First-principles data

HSE predicts that a (100)-oriented surface of NiAu2In [I4/mmm] (4.0 Å film) has a density of states within about 0.2 eV of the Fermi level of 0.444 states/eV per atom.
r2SCAN+SOC gives a (100)-oriented surface of LaPtRhGe2 [P4/nmm] (8.5 Å film) a density of states within about 0.2 eV of the Fermi level of 0.609 states/eV per atom.
GGA-PBEsol gives the (100) surface of Sc2Ti2Ge2N [I4/mmm] (4.0 Å film) a density of states within about 0.2 eV of the Fermi level of 0.980 states/eV per atom.
GGA-PBEsol predicts that a (100)-oriented surface of TiRh2Sn [I4/mmm] (8.2 Å film) has a density of states within about 0.2 eV of the Fermi level of 0.818 states/eV per atom.
MGGAC gives a (0001)-oriented surface of Cu3Al [P63/mmc] (8.4 Å film) (remark: doubtful) a density of states within about 0.2 eV of the Fermi level of 0.358 states/eV per atom.
PBEsol+SOC gives a (110) film of Ir2Co2NiAl5 (about 8 Å thick ({101} on the underlying tetragonal axes), with Ag for the outermost Al) a density of states within about 0.2 eV of the Fermi level of 0.570 states/eV per atom, a largest spin moment on one atom of 1.109 μB and a largest orbital moment on one atom, in size of 0.040 μB.
GGA-PBEsol predicts that a (10-10)-oriented surface of Ta2Ni3Ge [P63/mmc] (12.6 Å film) has a density of states within about 0.2 eV of the Fermi level of 1.421 states/eV per atom.
HISS predicts that a (100)-oriented surface of BaPdInSn2 [I4mm] (9.7 Å film) has a density of states within about 0.2 eV of the Fermi level of 0.423 states/eV per atom.
PBEsol+SOC gives FePdNi4 [C2/m] a density of states within about 0.2 eV of the Fermi level of 0.930 states/eV per atom, a largest spin moment on one atom of 2.831 μB and a largest orbital moment on one atom, in size of 0.049 μB.
LDA (VWN) gives HfPd2Ag [P4/mmm] a density of states within about 0.2 eV of the Fermi level of 0.327 states/eV per atom and a mean Fermi velocity of 6.528 10⁵ m/s.
HSE gives TaNb8 [I4/mmm] a density of states within about 0.2 eV of the Fermi level of 1.201 states/eV per atom.
GGA-PBEsol predicts that Ru3PtGa4 [R-3m] has a density of states within about 0.2 eV of the Fermi level of 0.321 states/eV per atom, a shear modulus (Hill average) of 100.3 GPa, a Young's modulus (Hill average) of 261.7 GPa, an elastic constant C11 of 357.5 GPa, an elastic constant C12 of 158.6 GPa and an elastic constant C13 of 154.4 GPa.
BEEF-vdW gives V5W4Ru [P4/mmm] a density of states within about 0.2 eV of the Fermi level of 0.596 states/eV per atom.
r²SCAN predicts that a (100)-oriented surface of Ni4Zn3Ge [I4/mmm] (7.7 Å film) has a density of states within about 0.2 eV of the Fermi level of 0.502 states/eV per atom.
GGA-PBEsol predicts that Hf3SiN [Cmcm] has a density of states within about 0.2 eV of the Fermi level of 0.379 states/eV per atom, a shear modulus (Hill average) of 108.2 GPa, a Young's modulus (Hill average) of 272.2 GPa, a Poisson's ratio (Hill average) of 0.258, a longitudinal speed of sound in a polycrystal of 5.182 km/s and a transverse speed of sound in a polycrystal of 2.961 km/s.
r2SCAN+SOC predicts that a (001)-oriented surface of AgCuSb [P4/nmm] (12.6 Å film) (remark: doubtful) has a density of states within about 0.2 eV of the Fermi level of 0.446 states/eV per atom.